Simulation summary

| formula | symmetry | case | functional | remark | result |
|---|---|---|---|---|---|
| ZnAl10O16 | R3m, No. 160 | at 300 K | r²SCAN | - | κ_L,a 22 W/(m K); b-direction phonon thermal conductivity k_ph 22 W/(m K); LTC along the c-axis 22 W/(m K) |
| AuSn | Pnma | - | r²SCAN | - | phonon energy at which the cumulative resistivity at 77 K reaches 50% of its total 6.5 meV |
| Ba2InSbS5 | Cmc21 | electrons | r2SCAN + SOC | - | highest power factor normalised by the relaxation time at 300 K 13 ×10¹⁰ W/(m K² s); highest power factor normalised by the relaxation time at 600 K 27 ×10¹⁰ W/(m K² s); highest power factor normalised by the relaxation time at 900 K 39 ×10¹⁰ W/(m K² s) |
| Mn11Pd21 | P4/mmm | - | r²SCAN | - | largest phonon frequency in the Brillouin zone 236 cm-1; phonon band center 149 cm-1; Debye temperature from the mean phonon frequency 286 K; largest phonon DOS gap 0 cm-1; ZPE 27.7 meV atom⁻¹; heat capacity per unit mass at constant volume and 298 K 0.268 J g⁻¹ K⁻¹ |
| ZnAlCrO4 | Imma | at 600 K | r2SCAN+U | - | upper cut-off frequency enclosing 50% of the integrated spectral thermal conductivity κ(ω) for 100 nm grains 119 cm-1; upper cut-off frequency enclosing 90% of the integrated spectral thermal conductivity κ(ω) for 100 nm grains 318 cm-1 |
| Mn3Cr2Si3O12 garnet | - | - | r2SCAN+U and HSE06 | - | max. polar LO freq. 1002 cm-1 |
| Li2TaNbO6 | P4mm, No. 99 | electrons in the conduction band | r2SCAN + SOC | - | S (900 K, doping 1e+18 cm⁻³) -656 μV K⁻¹; S (900 K, doping 1e+19 cm⁻³) -458 μV K⁻¹; S (900 K, doping 1e+20 cm⁻³) -260 μV K⁻¹; S (900 K, doping 1e+21 cm⁻³) -77 μV K⁻¹ |
| La4SiO8 | Pnma | - | r²SCAN | - | root-mean-square displacement of lanthanum atoms along a at 298 K 0.077 Å; rms displacement of La along the b axis at 298 K 0.071 Å; rms thermal displacement of La atoms parallel to c at 298 K 0.071 Å; root-mean-square displacement of silicon atoms along a at 298 K 0.080 Å; rms displacement of Si along the b axis at 298 K 0.069 Å; rms thermal displacement of Si atoms parallel to c at 298 K 0.066 Å |
| Cd2BeO3 | Cmc21 | - | r²SCAN | - | enthalpy of formation -1.7 eV atom⁻¹ |
| PdGe2 | Fm-3m | - | r²SCAN | - | 1D u_rms(Pd) at 0 K 0.047 Å; 1D u_rms(Ge) at 0 K 0.047 Å |
| LaMgCuP2 | P3m1, No. 156 | holes | r2SCAN + SOC | The undoped crystal's own electrons and holes change the coefficient by 10 μV/K or more up to 10¹⁸ per cm³ at 600 K and up to 10¹⁹ at 900 K, and the second set's often at heavier doping and lower temperature too. Those values hang on the gap, and on giving electrons and holes the same relaxation time. r2SCAN usually makes a gap too narrow. HSE06 gives these bands a gap of 1.03 eV | highest power factor normalised by the relaxation time at 300 K 7.4 ×10¹⁰ W/(m K² s); highest power factor normalised by the relaxation time at 600 K 25 ×10¹⁰ W/(m K² s); highest power factor normalised by the relaxation time at 900 K 49 ×10¹⁰ W/(m K² s) |
| SnTeSe4 | C2/m, No. 12 | - | r2SCAN + SOC | The undoped crystal's own electrons and holes change the coefficient by 10 μV/K or more up to 10¹⁸ per cm³ at 300 K, up to 10¹⁹ at 600 K and up to 10²⁰ at 900 K, and the second set's often at heavier doping and lower temperature too. Those values, of which some even have their sign reversed, hang on the gap, and on giving electrons and holes the same relaxation time. r2SCAN usually makes a gap too narrow. HSE06 gives these bands a gap of 0.47 eV | 300 K intrinsic carrier concentration 2.6e+17 cm^-3; 600 K intrinsic carrier concentration 7.3e+18 cm^-3; 900 K intrinsic carrier concentration 3.2e+19 cm^-3 |
| BaAl2Si3O4N4 | Cmc2_1, No. 36 | electrons in the conduction band | r2SCAN + SOC | - | S (600 K, doping 1e+18 cm⁻³) -515 μV K⁻¹; S (600 K, doping 1e+19 cm⁻³) -319 μV K⁻¹; S (600 K, doping 1e+20 cm⁻³) -142 μV K⁻¹; S (600 K, doping 1e+21 cm⁻³) -38 μV K⁻¹ |
| ZrPtAl | P-62c, No. 190 | - | PBEsol + SOC | - | electrical resistivity at 300 K 150 μΩ-cm |
| α-lithium aluminum hexafluoride | - | - | r²SCAN | without LO-TO splitting | maximum zone-center phonon frequency (no LO-TO splitting) 694 cm-1 |
| LaPtSi2 | Cmcm | - | r²SCAN | - | electron–phonon mass-enhancement parameter λ 0.36; percentage of the electron-phonon coupling constant λ from the three lowest branches 16 %; superconducting transition temperature 0.14 K; T_c (anisotropic) 0.16 K; Tc (McMillan) 0.17 K; Tc (Allen-Dynes) 0.17 K |
| Sr2ZnSbN | P2_1/m, No. 11 | at 600 K | r2SCAN+rVV10 | - | phonon thermal conductivity in the a direction inside one 100 nm grain 1.2 W/(m K); single-grain lattice thermal conductivity κ_l (b axis, 100 nm grain) 1.8 W/(m K); lattice thermal conductivity along the c axis within a single 100 nm grain 0.83 W/(m K) |
| BiCuSCl2 | Cmcm, No. 63 | holes | r2SCAN + SOC | The undoped crystal's own electrons and holes change the coefficient by 10 μV/K or more up to 10¹⁹ per cm³ at 600 K and up to 10²⁰ at 900 K, and the second set's often at heavier doping and lower temperature too. Those values, of which some even have their sign reversed, hang on the gap, and on giving electrons and holes the same relaxation time. r2SCAN usually makes a gap too narrow. HSE06 gives these bands a gap of 1.26 eV | S (300 K, doping 1e+18 cm⁻³) 670 μV K⁻¹; S (300 K, doping 1e+19 cm⁻³) 473 μV K⁻¹; S (300 K, doping 1e+20 cm⁻³) 280 μV K⁻¹; S (300 K, doping 1e+21 cm⁻³) 113 μV K⁻¹ |
| MoN | P63/mmc | - | r²SCAN | - | mean coefficient of linear thermal expansion at 200 K 5.9 ×10⁻⁶ K⁻¹; mean coefficient of linear thermal expansion at 300 K 7.3 ×10⁻⁶ K⁻¹; mean coefficient of linear thermal expansion at 400 K 8.0 ×10⁻⁶ K⁻¹; mean coefficient of linear thermal expansion at 500 K 8.3 ×10⁻⁶ K⁻¹; mean coefficient of linear thermal expansion at 700 K 8.7 ×10⁻⁶ K⁻¹; mean coefficient of linear thermal expansion at 1000 K 9.0 ×10⁻⁶ K⁻¹ |
| ZrGa | I4_1/amd, No. 141 | - | r²SCAN | - | mean on-site interatomic force constant (IFC) for Zr 143 N/m; mean on-site interatomic force constant (IFC) for Ga 143 N/m |
| TlSe-type thallium indium telluride | - | - | r2SCAN+rVV10 | - | rms thermal displacement of Tl atoms parallel to c at 298 K 0.199 Å; u_rms of Tl perpendicular to c at 298 K 0.204 Å; rms thermal displacement of In atoms parallel to c at 298 K 0.108 Å; u_rms of In perpendicular to c at 298 K 0.149 Å; rms thermal displacement of Te atoms parallel to c at 298 K 0.129 Å; u_rms of Te perpendicular to c at 298 K 0.132 Å |
| Sr3AlAs3 | Cmce, No. 64 | - | HSE06 + SOC | - | S_undoped(900 K) with DOS scattering -746 μV K⁻¹ |
| AuAlS2 | P6_3/mmc, No. 194 | at 600 K | r²SCAN | - | phonon thermal conductivity in the a direction inside one 100 nm grain 5.0 W/(m K); single-grain lattice thermal conductivity κ_l (b axis, 100 nm grain) 5.0 W/(m K); lattice thermal conductivity along the c axis within a single 100 nm grain 6.2 W/(m K) |
| Ba4CaS5 | R-3m, No. 166 | - | r2SCAN and r2SCAN+rVV10 | - | max. polar LO freq. 287 cm-1 |